PBEsol predicts that a (110)-oriented surface of chalcopyrite silver indium diselenide (I-42d) (t_film = 8.8 Å) has an ionization potential of 5.60 eV. r2SCAN+rVV10 gives a sheet of Hf2PSe2Cl (remark: doubtful) an ionization potential of 5.30 eV. vdW-DF-cx gives an ultrathin sheet of WSTe (remark: doubtful) an ionization potential of 4.32 eV. HSE06 predicts that a sheet of Bi2ScSbSe2Te4 (Pm) (2 layers) (remark: doubtful) has an ionization potential of 5.51 eV. TPSS gives a (10-10)-oriented surface of hexagonal lithium iodide (t_film = 15.8 Å) an ionization potential of 6.65 eV. Experiment gives LiI (Fm-3m) an ionisation energy of 7.3 eV (photoemission threshold). PBE gives the (010) surface of Sc4AlInN6 (Pmmn) (9.4 Å film) an ionization potential of 3.49 eV. PBE gives a (010)-oriented surface of ordered In₀.₅Ga₀.₅N (Pmc2₁) (t_film = 5.8 Å) an ionization potential of 5.01 eV. PBEsol gives a (010)-oriented surface of ordered GeS₀.₂Te₀.₈ (Cm) (t_film = 4.1 Å) an ionization potential of 4.57 eV. HSEsol predicts that V_Te× (next to 3 Al) in a sheet of InGa₂Al₃Te₆ (simulation box of 36 atoms) (remark: doubtful) has an ionization potential of 5.36 eV. HSE06@PBE predicts that a (11-20)-oriented surface of ordered In₀.₅Al₀.₅N (P3m1) (t_film = 8.3 Å) has an ionization potential of 5.99 eV. HSE06 gives the (0001) surface of K3P (P63/mmc) (20.3 Å film) an ionization potential of 2.41 eV. rev-vdW-DF2 predicts that an ultrathin sheet of r-boron nitride (number of layers: 3) (remark: doubtful) has an ionization potential of 5.77 eV. LDA predicts that a (11-20)-oriented surface of CdZnPF (P-6m2) (t_film = 6.1 Å) has an ionization potential of 5.65 eV. MS2 gives an ultrathin sheet of hafnium disulphide (HfS₂) an ionization potential of 6.70 eV. HSE03 predicts that an ultrathin sheet of Bi₂OS₂ has an ionization potential of 5.25 eV. RPBE predicts that a (001)-oriented surface of rock salt lead(II) telluride (Fm-3m) (t_film = 13.1 Å) has an ionization potential of 4.54 eV. Experiment gives PbTe (Fm-3m) an ionisation energy of 5 eV (photoemission threshold). PBEsol predicts that a thin film exposing the (001) face of gallium(III) nitride (GaN) (t ≈ 8 Å, outermost Ga atoms replaced with Al) has an ionization potential of 4.95 eV. HSE06@PBE predicts that a (11-20)-oriented surface of aluminium oxide (Al₂O₃) (R-3) (t_film = 9.6 Å) has an ionization potential of 8.66 eV. HSE06@PBE predicts that a (11-20)-oriented surface of wurtzite cadmium(II) telluride (t_film = 11.7 Å) has an ionization potential of 5.80 eV. Experimentally, CdTe (phase not stated) has an ionisation energy of 5.78 eV (photothreshold). HSE06@PBE predicts that a (001)-oriented surface of rutile stannic oxide (t_film = 6.4 Å) has an ionization potential of 8.35 eV. In the lab, SnO2 (P42/mnm) shows an ionisation energy of 8.6 eV. PBEsol gives an ultrathin sheet of skippenite (Bi₂Se₂Te) (R-3m) (number of layers: 2) an ionization potential of 5.35 eV. HSE06 predicts that a (100)-oriented surface of ordered Hf₀.₅Ti₀.₅O₂ (P-42₁m) (t_film = 9.5 Å) has an ionization potential of 8.63 eV. LDA predicts that a (110)-oriented surface of zinc blende aluminium phosphide (t_film = 5.8 Å) has an ionization potential of 5.74 eV. PBE0@PBE gives I substituting for S (site 3 of 4) in a sheet of Mo3S4Se2 (1 in 12) (remark: doubtful) an ionization potential of 4.57 eV.